1. initially bare diamond(100), with symmetric dimers (2×1), after adsorbing 23.7 F per nm², 1.01 nm² cell: r²SCAN+rVV10 (remark: a rebuilt layer, which a real surface needn't reach; from a provisional projection; r2SCAN+rVV10's magnetism here may be an artefact) pre-modification mean ICOHP of the C-C back bonds that survive, at surface C that becomes bonded to 1 added F -11.85 eV, mean ICOHP per intact C–C back bond in the modified surface, surface C carrying 1 added F -10.33 eV
2. 4H-SiC(0001), with one H on each top Si atom, after adsorbing 6.1 HF per nm², lateral cell area of 0.98 nm²: r²SCAN+rVV10 (remark: a rebuilt layer, which a real surface needn't reach; from a provisional projection; on the hexagonally stacked one of this polytype's two terraces) initial mean ICOHP of the Si–C back bonds that survive modification, for surface Si that ends up lifted and bonded to 3 added F -7.02 eV, mean ICOHP per surviving Si–C back bond on the modified surface (lifted surface Si bonded to 3 of the added F atoms) -7.56 eV